Calculated properties

r²SCAN+rVV10 gives the reaction C2H5* + H* → C2H6(g) (recombinative desorption) at two top atoms that face each other across a trough (In-C2H5 and Sb-H) on otherwise clean InSb(110) (1.80 nm² cell) a R(C-H) in the transition-state geometry, new bond of 1.66 Å, a transition-state interatomic distance of the In–C bond broken in the reaction of 2.40 Å, a transition-state interatomic distance of the Sb–H bond broken in the reaction of 1.90 Å and a lower bound on the imaginary vibrational wavenumber of the transition state of 1015 cm-1.